According to optB88-vdW//rev-vdW-DF2, the reaction CH3CHCHC* → CH2CHCHC* + H* on Si-terminated tetragonal WSi2(112) (remark: the same calculation in rev-vdW-DF2 missed its lab check) has an intrinsic activation energy of the surface step, from the adsorbed reactant of 1.14 eV. According to RPBE//rev-vdW-DF2, the dissociation of adsorbed AlH2Cl into adsorbed AlH2 and Cl on the Al/Ir-terminated IrAl(110) surface (remark: a bond is so stretched that an adsorbate may be little more than its pieces) has an intrinsic activation energy of the surface step, from the adsorbed reactant of 1.07 eV.